r2SCAN meta-GGA gives the 197Au Mössbauer spectrum of CuAuO2 [R-3m] a Mössbauer quadrupole splitting of gold of -2.58 mm/s and a gold electric field gradient (V_zz) of -24.3 ×10²¹ V/m².

r2SCAN meta-GGA predicts that the 193Ir Mössbauer spectrum of MgIr2Al [P4/mmm] has a Mössbauer quadrupole splitting of iridium of 0.36 mm/s, an iridium electric field gradient (V_zz) of 2.34 ×10²¹ V/m² and an Ir-site field-gradient asymmetry parameter of 0.00.